Computed values

aqueous [Cr(CH3N5)(OH)(H2O)4]²⁺, octahedral, quartet, ligand bound by 1 ring N, protonated at ring N; ligand, in any protonation state: 5-aminotetrazolate by ωB97M-V/SMD//B3LYP-D4 with no outer waters => Wiberg bond order from Cr to the ligand's ring N 0.41, Wiberg bond order from Cr to hydroxide 0.67, lowest Wiberg bond order from Cr to water 0.27, highest Wiberg bond order from Cr to water 0.33
[Cr(C2H3N3)(H2O)5]³⁺ dissolved in water, octahedral, quartet, ligand bound by 1 ring N, protonated at ring N; ligand, in any protonation state: 1,2,4-triazole by ωB97M-V/SMD//B3LYP-D4 with no outer waters => Wiberg bond order from Cr to the ligand's ring N 0.44, lowest Wiberg bond order from Cr to water 0.33, highest Wiberg bond order from Cr to water 0.36